formula; symmetry; case; functional; remark; result
calcium zinc silicide (CaZn2Si2); I4/mmm; -; OFR2; doubtful: it includes the strain energy of another functional's geometry; E_form -0.3 eV per atom
Mg3Pt2Cd2 intermetallic; R-3m; -; DFT (LDA); -; near-Fermi-level density of states (DOS, window half-width ≈ 0.2 eV) 0.359 states/eV per atom
MgTi2C; R3m; -; PBEsol+SOC; -; near-Fermi-level density of states (DOS, window half-width ≈ 0.2 eV) 0.714 states/eV per atom
Ca6VSO7; F-43m; -; MS-PBEl; -; "spin polarisation near the Fermi level 100 %; maximum spin magnetic moment on a single atom 1.046 μB"
Cs2KRuC6N6; Fm-3m; -; SCAN+rVV10; -; "near-Fermi-level density of states (DOS, window half-width ≈ 0.4 eV) 0.278 states/eV per atom; spin polarisation near the Fermi level -87.28 %; maximum spin magnetic moment on a single atom 0.704 μB"
barium palladium telluride (Ba2PdTe); R-3m; -; DFT (LDA); -; theoretical min. direct gap 0.697 eV
iridium fluoride (IrF3); R-3c; -; GW (G₀W₀@PBEsol); -; theoretical min. direct gap 2.587 eV
In4Al2N3Sb3; P3m1; under 1 GPa; r2SCAN+rVV10; -; near-Fermi-level density of states (DOS, window half-width ≈ 0.4 eV) 0.330 states/eV per atom
TaIrCo4 intermetallic; F-43m; (001) biaxial strain, ε = -1.5%; DFT-PBEsol; -; cell volume per atom 12 Å³/atom
BaAuCu2 intermetallic; R-3m; -; PET-OMat-S (machine-learned potential); without LO-TO splitting; top zone-centre optical mode 166 cm⁻¹
Ba3RhC3N3; P63/m; [11-20] axis strained uniaxially by -1.6%; DFT-PBEsol; -; cell volume per atom 21 Å³/atom
Pb7STe6; C2/m; +1% biaxial strain in the (001) plane, other dimensions held; DFT-PBEsol; -; "strain energy per atom 2.250 meV atom⁻¹; average of the two in-plane principal stresses (tension taken as positive) 1.122 GPa"
Cu10AlSn intermetallic; P-62m; -; MACE-MPA-0 (machine-learned potential); -; "isotropic shear modulus μ (Hill approximation) 42.14 GPa; Hill Young's modulus E_H 113.7 GPa; C11 184.0 GPa; C12 115.1 GPa; C13 79.15 GPa; C33 214.1 GPa"
hafnium selenide (HfSe2); Pnma; -; HSE06+D3(BJ); -; E_form -1.4 eV per atom
tin sulfide (Sn5S6); R-3m; -; vdW-DF-cx; -; cell volume per atom 24 Å³/atom
AlYZn2 intermetallic; Fm-3m; -; HSE03; -; theoretical bandgap energy 0.0 eV